Q: What does r2SCAN+rVV10 give for the C monomer on monolayer MoSe₂?
A: The nearest-neighbor Se distance at the saddle point of the minimum-barrier hop is 1.90 Å, the vertical distance above the clean surface's outermost atom at the saddle of the minimum-barrier hop is -0.20 Å, the net atomic charge from Bader analysis at the saddle of the easiest hop is -0.76 e and the magnitude of the adatom's Hirshfeld magnetic moment (spin only) at the easiest hop's transition state is 0.00 Bohr magnetons.

Task: estimate the harmonic transition-state theory on rev-vdW-DF2 result for the reaction AlH2Cl* → AlH2* + Cl* on Al/Cu-terminated θ-CuAl2(101) (remark: this method missed its lab check on barriers).
Answer: log10 k_fwd (s⁻¹) at 200 °C 10.6, log10 k_fwd (s⁻¹) at 300 °C 11.0, log10 k_fwd (s⁻¹) at 400 °C 11.3, log10 of the reverse rate constant in s⁻¹ at 300 °C, per site at unit coverages 11.2 and log10 of the reactive sticking coefficient at 300 °C 0.0